DD-r²SCAN + one-dimensional multiphonon theory with HSE06 coupling gives V$_\text{Ga}$–H$_\text{i}$ in IGZO (InGaZnO$_4$) (P2/m) (cation-ordered structure, total magnetic moment 1 μB for q = -1 and 0 μB for q = -2) (remark: one charge is never the lowest (negative U); depends on where the coupling is taken; such values missed their lab check badly, and real capture can be far faster) a direct multiphonon electron capture cross-section at 300 K, charge state -1 of 1.4e-20 cm².
HSE06 + one-dimensional multiphonon theory gives Na$_\text{Hf}$ in monoclinic hafnium oxide (M$_{tot}$ = 1 μ_B at q = 0, M$_{tot}$ = 0 μ_B at q = -1, metastable state at q = 0) (remark: the host also self-traps holes; from an extrapolated curve; near or past the s-wave limit, so it only shows fast capture; such values missed their lab check badly, and real capture can be far faster) a direct multiphonon hole capture cross-section at 300 K, charge state -1 of 4.3e-13 cm², a direct multiphonon hole capture cross-section at 150 K, charge state -1 of 9.3e-13 cm², a direct multiphonon hole capture cross-section at 450 K, charge state -1 of 2.6e-13 cm², a direct multiphonon rate coefficient for hole capture at T = 300 K into the defect with initial charge q = -1 of 2.8e-06 cm³/s and an activation energy of the hole capture cross section near 300 K for charge state -1 of -0.03 eV.
r²SCAN + one-dimensional multiphonon theory with HSE06 coupling predicts that Y on Si's site in zinc-blende SiGe (F-43m) (an ordered alloy, net spin 0 μB at charge +1 and 1 μB at charge 0) (remark: one vibration describes it poorly; such values missed their lab check badly, and real capture can be far faster) has a direct multiphonon hole capture cross-section at 300 K, charge state 0 of 5.6e-16 cm².
HSE06 + one-dimensional multiphonon theory gives H$_\text{i}$ in wurtzite aluminum nitride (μ$_{tot}$(q = 0) = 1 μB, μ$_{tot}$(q = -1) = 0 μB) (remark: one charge is never the lowest (negative U); such values missed their lab check badly, and real capture can be far faster) a direct multiphonon electron capture cross-section at 300 K, charge state 0 of 4.6e-19 cm², a direct multiphonon electron capture cross-section at 150 K, charge state 0 of 2.6e-19 cm², a direct multiphonon electron capture cross-section at 450 K, charge state 0 of 1.4e-18 cm², an electron capture coefficient C$_n$ at 300 K by direct multiphonon capture, initial charge state 0 of 9.8e-12 cm³/s and a thermal activation energy of σ$_n$ near 300 K, electron capture at q = 0 of 0.05 eV.
HISS + one-dimensional multiphonon theory with HSE06 coupling predicts that Nb$_\text{Ge}$ in α-germanium (μ$_{tot}$(q = 0) = 1 μB, μ$_{tot}$(q = -1) = 2 μB) (remark: from an extrapolated curve; other routes probably dominate; such values missed their lab check badly, and real capture can be far faster) has a direct multiphonon hole capture cross-section at 300 K, charge state -1 of 8.2e-23 cm².
HSE06 + one-dimensional multiphonon theory predicts that interstitial Rh in wurtzite GaN (P63mc) (net spin 0 μB at charge +3 and 1 μB at charge +2) (remark: from an extrapolated curve; other routes probably dominate; depends on where the coupling is taken; such values missed their lab check badly, and real capture can be far faster) has a direct multiphonon electron capture cross-section at 300 K, charge state +3 of 1.2e-20 cm², a direct multiphonon electron capture cross-section at 150 K, charge state +3 of 3e-21 cm², a direct multiphonon electron capture cross-section at 450 K, charge state +3 of 7e-20 cm², an electron capture coefficient C$_n$ at 300 K by direct multiphonon capture, initial charge state +3 of 3e-13 cm³/s and a thermal activation energy of σ$_n$ near 300 K, electron capture at q = +3 of 0.09 eV.
HISS + one-dimensional multiphonon theory with HSE06 coupling predicts that B$_\text{i}$ in 4H-silicon carbide (μ$_{tot}$(q = +2) = 1 μB, μ$_{tot}$(q = +1) = 0 μB) (remark: other routes probably dominate; such values missed their lab check badly, and real capture can be far faster) has a direct multiphonon hole capture cross-section at 300 K, charge state +1 of 1.6e-23 cm².
DD-r²SCAN + one-dimensional multiphonon theory with HSE06 coupling predicts that Sn$_\text{Si}$ in beta-silicon nitride (μ$_{tot}$(q = -1) = 1 μB, μ$_{tot}$(q = -2) = 0 μB) (remark: one charge is never the lowest (negative U); it has rearranged away from the named sites; one vibration describes it poorly; depends on where the coupling is taken; such values missed their lab check badly, and real capture can be far faster) has a direct multiphonon electron capture cross-section at 300 K, charge state -1 of 1.9e-17 cm².
DD-r²SCAN + one-dimensional multiphonon theory with HSE06 coupling gives Ga on Si's site next to a vacancy of Si in diamond cubic Si (Fd-3m) (net spin 1 μB at charge 0 and 2 μB at charge -1) (remark: the spin is unsure; from an extrapolated curve; other routes probably dominate; such values missed their lab check badly, and real capture can be far faster) a direct multiphonon hole capture cross-section at 300 K, charge state -1 of 2.3e-21 cm².
HISS + one-dimensional multiphonon theory with HSE06 coupling gives Hf$_\text{Si}$–H$_\text{i}$ in quartz (silica) (P3$_2$21) (M$_{tot}$ = 1 μ_B at q = 0, M$_{tot}$ = 0 μ_B at q = -1, metastable state at q = 0) (remark: one charge is never the lowest (negative U); one vibration describes it poorly; near or past the s-wave limit, so it only shows fast capture; depends on where the coupling is taken; such values missed their lab check badly, and real capture can be far faster) a direct multiphonon electron capture cross-section at 300 K, charge state 0 of 3.5e-15 cm².
DD-r²SCAN + one-dimensional multiphonon theory with HSE06 coupling gives W$_\text{Zr}$ in m-zirconia (μ$_{tot}$(q = +1) = 1 μB, μ$_{tot}$(q = 0) = 2 μB) (remark: from an extrapolated curve; other routes probably dominate; such values missed their lab check badly, and real capture can be far faster) a direct multiphonon electron capture cross-section at 300 K, charge state +1 of 7.1e-18 cm².
HSE06 + one-dimensional multiphonon theory predicts that N on O's site in beta-Ga2O3 (C2/m) (on the O site with 3 Ga neighbours at a mean 1.91 Å, net spin 1 μB at charge +2 and 0 μB at charge +1, in a metastable form at charge +1) (remark: the host also self-traps holes; from an extrapolated curve; the repulsion is overstated; such values missed their lab check badly, and real capture can be far faster) has a direct multiphonon hole capture cross-section at 300 K, charge state +1 of 4.5e-20 cm², a direct multiphonon hole capture cross-section at 150 K, charge state +1 of 1.5e-21 cm², a direct multiphonon hole capture cross-section at 450 K, charge state +1 of 2.1e-19 cm², a direct multiphonon rate coefficient for hole capture at T = 300 K into the defect with initial charge q = +1 of 2.7e-13 cm³/s and an activation energy of the hole capture cross section near 300 K for charge state +1 of 0.11 eV.
HSE06 + one-dimensional multiphonon theory predicts that C$_\text{i}$ in α-alumina (μ$_{tot}$(q = 0) = 0 μB, μ$_{tot}$(q = -1) = 1 μB) (remark: a lower electronic state was found; depends on where the coupling is taken; such values missed their lab check badly, and real capture can be far faster) has a direct multiphonon electron capture cross-section at 300 K, charge state 0 of 1.9e-18 cm², a direct multiphonon electron capture cross-section at 150 K, charge state 0 of 1.1e-18 cm², a direct multiphonon electron capture cross-section at 450 K, charge state 0 of 4.4e-18 cm², an electron capture coefficient C$_n$ at 300 K by direct multiphonon capture, initial charge state 0 of 3.6e-11 cm³/s and a thermal activation energy of σ$_n$ near 300 K, electron capture at q = 0 of 0.04 eV.
HSE06 + one-dimensional multiphonon theory gives V$_\text{O}$ in HZO (HfZrO$_4$) (Pc) (O site, 2 Hf + 2 Zr neighbours at a mean 2.19 Å, net moment 1 μB at charge -1 and 0 μB at charge -2) (remark: such values missed their lab check badly, and real capture can be far faster) a direct multiphonon electron capture cross-section at 300 K, charge state -1 of 4.3e-17 cm², a direct multiphonon electron capture cross-section at 150 K, charge state -1 of 1e-17 cm², a direct multiphonon electron capture cross-section at 450 K, charge state -1 of 8.6e-17 cm², an electron capture coefficient C$_n$ at 300 K by direct multiphonon capture, initial charge state -1 of 3.7e-10 cm³/s and a thermal activation energy of σ$_n$ near 300 K, electron capture at q = -1 of 0.05 eV.
DD-r²SCAN + one-dimensional multiphonon theory with HSE06 coupling gives a substitutional technetium impurity at the gallium site in zinc-blende GaP (F-43m, cubic) (M_tot = 1 μ_B at q = +1, M_tot = 0 μ_B at q = 0) (remark: other routes probably dominate; such values missed their lab check badly, and real capture can be far faster) a direct multiphonon hole capture cross-section at 300 K, charge state 0 of 5.8e-19 cm².